Computed values

HgMg₃Te₂Se₂ in Amm2 was studied in LDA (remark: doubtful), where its average high-frequency dielectric constant equals 7.047 and its zero-frequency electronic refractive index (directional average) equals 2.655.
Sr₂TlInCl₂Br₄ in Pm was studied in r²SCAN, where its average high-frequency dielectric constant equals 3.427 and its zero-frequency electronic refractive index (directional average) equals 1.851.
Mg₂Cd₂Zn₂SO₅ in C2 was studied in r²SCAN (remark: doubtful), where its average high-frequency dielectric constant equals 4.521 and its zero-frequency electronic refractive index (directional average) equals 2.126.
CsK2TlF4 in Cm was studied in r²SCAN+D3(BJ)-ATM, where its average high-frequency dielectric constant equals 2.493 and its zero-frequency electronic refractive index (directional average) equals 1.579.
Within AK13, CsRbK₄Te₂H₂ in I4/mmm (-4.5% [110] uniaxial strain, lateral dimensions fixed) is found to have an average high-frequency dielectric constant of 3.091 and a zero-frequency electronic refractive index (directional average) of 1.758.
Al₃Y₂GaN₆ in P6̄m2 was studied in GAM, where its average high-frequency dielectric constant equals 6.149 and its zero-frequency electronic refractive index (directional average) equals 2.480.
Mg3CdO4 in Cmmm was studied in LDA, where its average high-frequency dielectric constant equals 3.821 and its zero-frequency electronic refractive index (directional average) equals 1.955.
Within PBEsol, Zn₄S₂SeTe in Pm (+1.6% [100] uniaxial strain, lateral dimensions fixed) (remark: doubtful) is found to have an average high-frequency dielectric constant of 7.175 and a zero-frequency electronic refractive index (directional average) of 2.679.
Within r²SCAN, CaS₃ in P4̄2₁m is found to have an average high-frequency dielectric constant of 6.432 and a zero-frequency electronic refractive index (directional average) of 2.536.
Within PBEsol, Sr₂Ca₂SbBiO in I4mm (remark: doubtful: two programs disagree under PBEsol) is found to have an average high-frequency dielectric constant of 9.573 and a zero-frequency electronic refractive index (directional average) of 3.094.
Within PBEsol, ZrPbO₄ in I4₁/a is found to have an average high-frequency dielectric constant of 6.954 and a zero-frequency electronic refractive index (directional average) of 2.637.
Rb₂Li₂Cd₂SeS₃ in C2 was studied in PBEsol, where its average high-frequency dielectric constant equals 4.780 and its zero-frequency electronic refractive index (directional average) equals 2.186.
Within BLYP+U, CuInC₄N₄ in P4̄3m is found to have an average high-frequency dielectric constant of 2.457, a zero-frequency electronic refractive index (directional average) of 1.568 and an optical anisotropy Δn (n_e − n_o) of 0.000.
Within PBEsol, Ca₃Ta₂O₈ in R3̄m is found to have an average high-frequency dielectric constant of 3.692, a zero-frequency electronic refractive index (directional average) of 1.921 and an optical anisotropy Δn (n_e − n_o) of 0.042.
Cs₂MgI₃Cl in Immm was studied in PBEsol, where its average high-frequency dielectric constant equals 3.400 and its zero-frequency electronic refractive index (directional average) equals 1.844.
Within PBEsol, Be₂Al₂Si₂P₅N in P1 (-2.4% [100] uniaxial strain) (remark: doubtful) is found to have an average high-frequency dielectric constant of 10.10 and a zero-frequency electronic refractive index (directional average) of 3.178.